1. Hf3GaN (Cmcm), (130) surface: RPBE *CO adsorption energy ΔE from RPBE -2.20 eV
2. Pd<sub>7</sub>Se<sub>4</sub> (P2<sub>1</sub>2<sub>1</sub>2, No. 18), (001)-oriented surface, slab: large: RPBE *CO adsorption energy ΔE from RPBE -0.577 eV
3. AlZr<sub>3</sub>N<sub>2</sub> (P6<sub>3</sub>/mmc, No. 194), (10-10)-oriented surface: RPBE *CO adsorption energy ΔE from RPBE -1.47 eV
4. ThRh<sub>2</sub>Ge<sub>2</sub> (I4/mmm, No. 139), (100)-oriented surface, slab: large: RPBE *CO adsorption energy ΔE from RPBE -1.802 eV
5. Ca<sub>5</sub>Pd<sub>6</sub>Ge<sub>6</sub> (Im-3m, No. 229), (111)-oriented surface: RPBE *CO adsorption energy ΔE from RPBE -1.06 eV
6. ScIrAs (Pnma, No. 62), (100)-oriented surface: RPBE *CO adsorption energy ΔE from RPBE -1.10 eV
7. La<sub>2</sub>Rh<sub>3</sub>Si<sub>5</sub> (Ibam, No. 72): RPBE (remark: −1.25 eV on another face) *CO adsorption energy ΔE from RPBE -0.842 eV
8. NiV9O15 (P-1), (01-2) surface: RPBE *CO adsorption energy ΔE from RPBE -1.505 eV
9. CuV<sub>2</sub>Te<sub>4</sub> (Pm, No. 6), (10-1)-oriented surface: RPBE *CO adsorption energy ΔE from RPBE -0.888 eV
10. ErMn<sub>6</sub>Sn<sub>6</sub> (P6/mmm, No. 191), (0001)-oriented surface: RPBE *CO adsorption energy ΔE from RPBE -1.09 eV, *COOH adsorption energy ΔE from RPBE -0.10 eV, difference in adsorption energies ΔΔE_ads(CO − COOH) at the RPBE level -1.00 eV
11. Cu<sub>2</sub>CdSiTe<sub>3</sub>Se (Cm, No. 8), (010)-oriented surface: RPBE (remark: relaxed again to a volume 9% larger than its try's) *CO adsorption energy ΔE from RPBE -0.61 eV
12. TiNb<sub>5</sub>C<sub>4</sub> (C2/m, No. 12), (10-2)-oriented surface: RPBE *CO adsorption energy ΔE from RPBE -3.71 eV